DFT results

rev-vdW-DF2 run on α-Al2O3 (surface orientation (0001), no adsorbates), ordered monolayer of the thiol C12H23F3S (R-SH → RS* + H*, R = 12,12,12-trifluorododecyl, H* on a surface anion), 2.56 × 10¹⁴ molecules/cm², 1 per cell (remark: not checked against measurements) finished: grafting energy per molecule from the vapour onto the ungrafted surface (favourable when negative) = -2.33 eV, grafting energy per unit area from the vapour onto the ungrafted surface (negative = favourable) = -6.0 eV/nm²